Formula  Space group  Method  Remark  Energy of formation [eV/atom]  lab value
PbSiOSe2  P212121  SOGGA  -  -1.11  -
body-centered tetragonal NbO$_2$  I4$_1$/a  DFT (PBEsol)  -  -2.62  formation enthalpy = -190.4 kcal/mol (deformed rutile, 298.15 K, third-law analysis of data at 1673-1823 K, H2 reduction equilibrium)
As2 Sn2 Te5  P$\bar{3}$m1  DFT-LDA  doubtful: it includes the strain energy of another functional's geometry  -0.10  -
Al4 Fe3 Mn2  P$\bar{3}$m1  HSE06 hybrid DFT  doubtful: it includes the strain energy of another functional's geometry  0.00  -